CuNi₂Si [I4/mcm] (in the unit cell of PtNi₂Si) was studied in HSE06, where its calculated band-gap energy equals 0.00 eV.

Ca3Fe2CuO6 [C2/m] was studied in r²SCAN, where its cell volume per atom equals 12.0 Å3/atom.

Li7O2Cl3 [I4/mmm] was studied in PET-OMat-S (machine-learned potential), where its C44 equals 27.59 GPa, its Poisson's ratio ν_H in the Hill approximation equals 0.239, its aggregate compressional wave velocity V_P equals 6.339 km s⁻¹, its polycrystalline transverse sound velocity equals 3.714 km s⁻¹ and its θ_D from the mean sound velocity equals 523.9 K.

Within HISS, AgCuSc2S4 [I-42m] is found to have a calculated band-gap energy of 2.94 eV.

Within HSE06, CaNi₂Sn₂O₇ [I4/mmm] (remark: not the ground state) is found to have a maximum spin magnetic moment on a single atom of 1.749 μ_B.

Within r²SCAN, Hf3ZrC [Pm-3m] is found to have an aggregate compressional wave velocity V_P of 4.471 km s⁻¹, a polycrystalline transverse sound velocity of 2.317 km s⁻¹ and a θ_D from the mean sound velocity of 289.5 K.

Within r²SCAN, SrMgO2 [P4/nmm] (on the lattice of BaMgO2) (remark: doubtful: two programs disagree under PBEsol) is found to have a static k value of 43.2.

SrCaAl₄O₈ [Pm] was studied in MS1, where its alloy formation enthalpy from the P21/m parent compounds CaAl₂O₄ and SrAl₂O₄ equals 7.376 meV atom⁻¹.

nickel diselenide [P3̄m1] (under biaxial strain of -1.2% in the (0001) plane) was studied in HISS+SOC, where its average DOS within approximately ±0.2 eV of the Fermi level equals 0.321 states/eV per atom and its average Fermi velocity equals 5.235 10⁵ m/s.

In3Ga2P3As2 [Imm2] was studied in r2SCAN+rVV10, where its formation energy per atom equals -0.38 eV atom⁻¹.

ZrAu₂Ga [I4/mmm] was studied in PET-OMAD-S (machine-learned potential), where its C44 equals 36.10 GPa, its Poisson's ratio ν_H in the Hill approximation equals 0.432, its aggregate compressional wave velocity V_P equals 3.473 km s⁻¹, its polycrystalline transverse sound velocity equals 1.198 km s⁻¹ and its θ_D from the mean sound velocity equals 155.6 K.

LuScIn₄S₈ [C2/m] was studied in r²SCAN, where its theoretical density equals 4.639 g/cm3, its average nearest-neighbor distance equals 2.585 angstrom, its lattice parameter a equals 13.56 angstrom, its b-axis lattice constant equals 7.732 angstrom, its cell length c equals 7.795 angstrom and its ∠(a, c) of the conventional cell equals 125.0 degrees.

Within r²SCAN, TaIrRhZn [Imm2] is found to have an average DOS within approximately ±0.4 eV of the Fermi level of 0.284 states/eV per atom.

Within r²SCAN, Hf₄ZrRh [P4/mmm] is found to have an average DOS within approximately ±0.2 eV of the Fermi level of 0.933 states/eV per atom, an orientationally averaged unscreened plasma frequency of 3.928 eV, an ω_p (basal plane) of 4.396 eV, an ω_p ∥ c of 2.761 eV, a (ρλ)_avg over directions of 12.64 10⁻¹⁶ Ω m² and an in-plane ρλ product of 10.18 10⁻¹⁶ Ω m².

Within vdW-DF-cx, ZrNb2TaS8 [P3m1] (remark: doubtful: it includes the strain energy of another functional's geometry) is found to have a formation energy per atom of -1.33 eV atom⁻¹.

MgAgSe₂O₆ [C2/m] (-1.2% [100] uniaxial strain) was studied in HSE06, where its cell volume per atom equals 14.9 Å3/atom.

Within GGA-PBEsol, Zr₂GaP [R3̄m] is found to have a formation energy per atom of -1.00 eV atom⁻¹.

Within vdW-DF2, Ge₂As₂Te₅ [P3̄m1] is found to have a cell volume per atom of 32.3 Å3/atom.

Within GGA-PBEsol, Ba₂Au₃Ga [Pmm2] is found to have a cell volume per atom of 27.0 Å3/atom.

TiZr₃S₅Se₃ [P3m1] was studied in r2SCAN+rVV10 (remark: doubtful: the gap is so narrow that the bands may be inverted), where its electron effective mass equals 0.32 m₀.

Within TASK, KTaSe₂ [P6̄m2] is found to have a directional harmonic mean hole mass ⟨1/m_h*⟩⁻¹ of 0.721 m₀.

Hf₅Au [P4/mmm] was studied in r²SCAN, where its formation energy per atom equals -0.18 eV atom⁻¹.

Within GGA-PBEsol, K4Se3S [P3m1] (remark: doubtful) is found to have a mean electronic dielectric constant ε_∞ of 4.133 and a polarization-averaged long-wavelength refractive index of 2.033.

Mn₂FeAl₃ [P4/mmm] was studied in v2-sregTM, where its average DOS within approximately ±0.2 eV of the Fermi level equals 0.581 states/eV per atom, its electron spin polarization in an energy window around E_F equals -52.80 % and its maximum spin magnetic moment on a single atom equals 2.081 μ_B.

Rb2Li2SnO4 [C2/m] was studied in TASK, where its electron effective mass equals 0.55 m₀.

HfSnS4 [Cmmm] was studied in LDA (remark: doubtful: it includes the strain energy of another functional's geometry), where its formation energy per atom equals -0.97 eV atom⁻¹.

Within r2SCAN+SOC, CuPdAs [P4/nmm] is found to have a cell volume per atom of 14.9 Å3/atom.

Sr4CoAu [P4/mmm] was studied in MACE-MPA-0 (machine-learned potential) (remark: without LO-TO splitting), where its maximum zone-center phonon frequency (no LO-TO splitting) equals 121 cm⁻¹.

Nb₃AsP₂ [P6̄m2] was studied in GGA-PBEsol, where its in-plane ρλ product equals 53.77 10⁻¹⁶ Ω m², its ρ_0 × λ (∥ c) equals 34.26 10⁻¹⁶ Ω m², its Poisson's ratio ν_H in the Hill approximation equals 0.246, its aggregate compressional wave velocity V_P equals 6.954 km s⁻¹, its polycrystalline transverse sound velocity equals 4.036 km s⁻¹ and its θ_D from the mean sound velocity equals 528.3 K.

Within r²SCAN, ScMg₂Sb [P4/mmm] is found to have a cell volume per atom of 21.7 Å3/atom.

Within PBEsol+SOC, FeNi₃ [P4/mmm] (in the unit cell of FePt₃) is found to have a net spin moment of 0.14 μB/atom. In experiments on unstrained FeNi3 (Cu3Au type, Pm-3m), the saturation moment per atom is 1.2 μB (0 K, ordered state).

Within MACE-MPA-0 (machine-learned potential), In₃As₂N [Cmc2₁] is found to have a formation energy per atom of -0.11 eV atom⁻¹.